DFT results

Crystal & System & Method & Remark & κ$_{L}$ (⊥ c, 300 K) [W/(m K)] & Lattice contribution to the thermal conductivity in the c direction at room temperature [W/(m K)] \\
\hline
4H-CSi & point defect Cr$_\text{C}$, polytype 4H, k site, charge state +1, 3 unpaired e⁻, off-site Cr_i-V_C-like configuration, carrier scattering excluded, N$_{def}$ = 1E20/cm³ & PBEsol (partly with r²SCAN force constants) + T-matrix and Boltzmann transport & the same calculation in r2SCAN missed its lab check on dopants that give free carriers; the defect's scattering is probably a little low; leaves out scattering by the defect's spin or reorientation; from a small supercell, whose images affect the defect strongly & 135 & 129 \\